Simulation summary

Compound	Symmetry	System	Method	Remark	Result
boron nitride (BN)	No. 216	C-for-N substitution neighboring a C-for-B substitution (C_N–C_B), charge 0, atom: B with 3 N at 1.57 to 1.58 Å and 1 C at 1.58 Å, 1.6 Å from the defect	PBEsol ΔSCF on r2SCAN geometries	such values missed their lab check, which had only other elements	core-level B 1s binding-energy shift (relative to the perfect crystal) -1.10 eV
w-aluminum nitride	-	S-for-N substitution neighboring a B-for-Al substitution (S_N–B_Al), charge +1, atom: B with 3 N at 1.60 Å and 1 S at 2.06 Å, part of the defect	PBEsol ΔSCF on r2SCAN geometries	such values missed their lab check, which had only other elements	core-level B 1s binding-energy shift (relative to B on Al's site at charge 0) 0.47 eV
HfSiO4	I41/amd	B on Si's site next to Y on Hf's site, charge 0, atom: B with 4 O at 1.38 to 1.54 Å, part of the defect	r2SCAN ΔSCF	such values missed their lab check, which had only other elements	core-level B 1s binding-energy shift (relative to B on Si's site at charge -1) 1.09 eV; initial-state part of the B 1s shift (relative to B on Si's site at charge -1) 0.90 eV; final-state (screening) part of the B 1s shift (relative to B on Si's site at charge -1) 0.19 eV
B1 magnesium oxide	-	Li-for-Mg substitution neighboring a B-for-Mg substitution (Li_Mg–B_Mg), charge 0, atom: B with 3 O at 1.40 to 1.43 Å, 2 Mg at 2.41 Å and 1 Li at 2.43 Å, part of the defect	HSE06 ΔSCF on r2SCAN geometries	such values missed their lab check, which had only other elements	core-level B 1s binding-energy shift (relative to B on Mg's site at charge +1) -0.66 eV